According to r2SCAN, the La-Zn-Ga-Sn compound La₂Zn₄Ga₃Sn [P4̄m2] has a hyperbolic spectral bandwidth Δ(ħω) of 0.00 eV and a mean imaginary part of the interband dielectric function from 800 to 2500 nm of 37.
At the r2SCAN level, the Ca-Pd-Au compound Ca₂PdAu [P2₁/m] shows a hyperbolic spectral bandwidth Δ(ħω) of 0.00 eV and a mean imaginary part of the interband dielectric function from 800 to 2500 nm of 16.
According to r2SCAN, the La-In compound LaIn₃ [P6₃/mmc] has a hyperbolic spectral bandwidth Δ(ħω) of 0.00 eV and a mean imaginary part of the interband dielectric function from 800 to 2500 nm of 63.
According to r²SCAN+rVV10, strontium lanthanum telluride (SrLaTe₂) [P3̄m1] has a hyperbolic spectral bandwidth Δ(ħω) of 0.26 eV and a mean imaginary part of the interband dielectric function from 800 to 2500 nm of 12.
At the r2SCAN level, the Ba-Mg-Sn compound BaMg₆Sn₂ [P4/mmm] shows a hyperbolic spectral bandwidth Δ(ħω) of 0.00 eV and a mean imaginary part of the interband dielectric function from 800 to 2500 nm of 35.
At the r2SCAN level, the Mg-Pd-Cu compound Mg₄Pd₃Cu [R3̄m] shows a hyperbolic spectral bandwidth Δ(ħω) of 0.00 eV and a mean imaginary part of the interband dielectric function from 800 to 2500 nm of 9.1.
At the r2SCAN level, SrIrZn3 [C2/m] shows a hyperbolic spectral bandwidth Δ(ħω) of 0.00 eV and a mean imaginary part of the interband dielectric function from 800 to 2500 nm of 28.
At the r2SCAN level, the Ba-Pd-In-Sn compound Ba₂Pd₄In₃Sn [P4̄m2] shows a hyperbolic spectral bandwidth Δ(ħω) of 0.00 eV and a mean imaginary part of the interband dielectric function from 800 to 2500 nm of 41.
According to r2SCAN, the Zr-Ti-Rh-Zn compound ZrTiRh₄Zn₂ [P4/mmm] has a hyperbolic spectral bandwidth Δ(ħω) of 0.00 eV and a mean imaginary part of the interband dielectric function from 800 to 2500 nm of 46.
At the r2SCAN level, BaPd2Ga2Al [Cmcm] shows a hyperbolic spectral bandwidth Δ(ħω) of 0.00 eV and a mean imaginary part of the interband dielectric function from 800 to 2500 nm of 35.
According to r2SCAN, the Ba-Ca-Zn-Ga compound BaCaZn₂Ga₂ [P3̄m1] has a hyperbolic spectral bandwidth Δ(ħω) of 0.00 eV and a mean imaginary part of the interband dielectric function from 800 to 2500 nm of 22.
At the r2SCAN level, the Ca-Mg-Pt-In compound Ca₃Mg₂Pt₃In [Amm2] shows a hyperbolic spectral bandwidth Δ(ħω) of 0.00 eV and a mean imaginary part of the interband dielectric function from 800 to 2500 nm of 33.
At the r2SCAN level, Y₄AgSeS₂ [P2/m] shows a hyperbolic spectral bandwidth Δ(ħω) of 0.00 eV and a mean imaginary part of the interband dielectric function from 800 to 2500 nm of 25.
At the r²SCAN+rVV10 level, platinum indium telluride (Pt₂InTe₃) [P3̄m1] shows a hyperbolic spectral bandwidth Δ(ħω) of 0.00 eV and a mean imaginary part of the interband dielectric function from 800 to 2500 nm of 37.
According to r2SCAN, the Cu-Ni-Sn compound Cu₂NiSn [Pmmn] has a hyperbolic spectral bandwidth Δ(ħω) of 0.00 eV and a mean imaginary part of the interband dielectric function from 800 to 2500 nm of 26.
According to r2SCAN, Rh5Ir [Cmmm] has a hyperbolic spectral bandwidth Δ(ħω) of 0.00 eV and a mean imaginary part of the interband dielectric function from 800 to 2500 nm of 65.
According to r2SCAN, Sc4AlC2Sb [P-6m2] has a hyperbolic spectral bandwidth Δ(ħω) of 0.31 eV and a mean imaginary part of the interband dielectric function from 800 to 2500 nm of 23.
According to r2SCAN, Ta₄BS₅ [C2/m] has a hyperbolic spectral bandwidth Δ(ħω) of 0.69 eV and a mean imaginary part of the interband dielectric function from 800 to 2500 nm of 4.3.
At the r2SCAN level, the V-Rh compound V₃Rh [Cmcm] shows a hyperbolic spectral bandwidth Δ(ħω) of 0.00 eV and a mean imaginary part of the interband dielectric function from 800 to 2500 nm of 79.
According to r2SCAN, the Zr-Ni-Au compound Zr₆NiAu₂ [P6̄2m] has a hyperbolic spectral bandwidth Δ(ħω) of 0.00 eV and a mean imaginary part of the interband dielectric function from 800 to 2500 nm of 48.
At the r2SCAN level, the Au-In-Sn compound Au₃InSn [P2₁/m] shows a hyperbolic spectral bandwidth Δ(ħω) of 0.00 eV and a mean imaginary part of the interband dielectric function from 800 to 2500 nm of 59.
According to r2SCAN, the La-Ni-Ga compound La₂Ni₂Ga [C2/c] has a hyperbolic spectral bandwidth Δ(ħω) of 0.00 eV and a mean imaginary part of the interband dielectric function from 800 to 2500 nm of 44.
According to r2SCAN, Pd3Al2 [I4/mmm] has a hyperbolic spectral bandwidth Δ(ħω) of 0.00 eV and a mean imaginary part of the interband dielectric function from 800 to 2500 nm of 19.
According to r2SCAN, the Ta-Nb-Ru compound Ta₃Nb₃Ru₂ [Immm] has a hyperbolic spectral bandwidth Δ(ħω) of 0.00 eV and a mean imaginary part of the interband dielectric function from 800 to 2500 nm of 53.
According to r2SCAN, the La-Cu-Al compound La₄CuAl₃ [P4/mmm] has a hyperbolic spectral bandwidth Δ(ħω) of 0.00 eV and a mean imaginary part of the interband dielectric function from 800 to 2500 nm of 34.
According to r2SCAN, CaGa [Cmcm] has a hyperbolic spectral bandwidth Δ(ħω) of 0.70 eV and a mean imaginary part of the interband dielectric function from 800 to 2500 nm of 16.
According to r2SCAN, the Y-Pd-Zn compound Y₆PdZn₅ [Immm] has a hyperbolic spectral bandwidth Δ(ħω) of 0.00 eV and a mean imaginary part of the interband dielectric function from 800 to 2500 nm of 26.
At the r2SCAN level, the La-Pt-In compound LaPt₃In₃ [P6₃/m] shows a hyperbolic spectral bandwidth Δ(ħω) of 0.00 eV and a mean imaginary part of the interband dielectric function from 800 to 2500 nm of 47.
According to r2SCAN, niobium phosphide (Nb₂P) [Pnma] has a hyperbolic spectral bandwidth Δ(ħω) of 0.00 eV and a mean imaginary part of the interband dielectric function from 800 to 2500 nm of 51.
At the r2SCAN level, TbCo2Si2 [I4/mmm] shows a hyperbolic spectral bandwidth Δ(ħω) of 0.00 eV and a mean imaginary part of the interband dielectric function from 800 to 2500 nm of 31.
According to r2SCAN, calcium palladium silver germanide (CaPdAgGe₂) [I4̄m2] has a hyperbolic spectral bandwidth Δ(ħω) of 0.00 eV and a mean imaginary part of the interband dielectric function from 800 to 2500 nm of 19.
At the r2SCAN level, the Ca-Au-Ga-Al compound CaAuGaAl [Amm2] shows a hyperbolic spectral bandwidth Δ(ħω) of 0.00 eV and a mean imaginary part of the interband dielectric function from 800 to 2500 nm of 25.